Simulation summary

H_i in L12 GaFe3 was studied in r²SCAN (remark: in a cell of 8 atoms), where its binding energy of one added H atom equals 0.08 eV and its volume that one added H atom takes up equals 1.9 Å³.
Ti2Si3As (I-4m2) was studied in r²SCAN, where its volume equals 15 Å³ per atom.
Within the study of a defect (r²SCAN+rVV10, against HSE06's band edges), interstitial H in Sc2CF2 (P-3m1) is found to have a defect's formation energy in mid-gap, under the growth that favours it of 0.86 eV.
Within r²SCAN, V_O^0 in MgLaBaAsO6 (F-43m) is found to have a change of the net moment by a vacancy of 0.00 μB.
Within r²SCAN, the (100) surface of Ti7MoN8 (Fm-3m) (remark: on the Ti3MoN4 side of (100), O next to Mo, H to N) is found to have an energy of H2O's fragments side by side in r2SCAN of -0.62 eV.
Within HSE, Lu4CaNaRbO8 (P2/c) is found to have a theoretical least direct gap of 5.44 eV.
Within r²SCAN+U, V2Ti2O7 (C2/m) is found to have a largest atomic moment of 1.53 μB, a magnetisation of 0.00 T and a lead of parallel spins over the best other order of -3 meV per magnetic atom.
L12 Al3Yb was studied in GGA-PBEsol, where its density equals 5.78 g/cm³ and its states at Fermi level equals 0.47 per eV per atom. Experimentally, Al3Yb (Pm-3m) has a density of 5.683 g/cm³ (X-ray density).
ZnMg2Te3 (Pnnm) was studied in r²SCAN+rVV10, where its shear modulus equals 14 GPa and its Young's modulus equals 38 GPa.
Within r²SCAN+rVV10, La3InSe6 (Cmc21) is found to have a theoretical band gap of 2.1 eV.
Within r²SCAN+D4, HfTe2 (P-3c1) is found to have a formation energy of -1.0 eV per atom.
Sn2Ti10C9 (P-3m1) (face: (0 1 8)) was studied in r²SCAN, where its mean surface energy of the equilibrium shape equals 0.67 J/m², its share of the equilibrium shape on its main form of face equals 70 %, its flatness of the equilibrium shape equals 5.45, its elongation of the equilibrium shape equals 1, its sphericity of the equilibrium shape equals 0.56 and its formation energy of a 5 nm particle equals -0.756 eV per atom.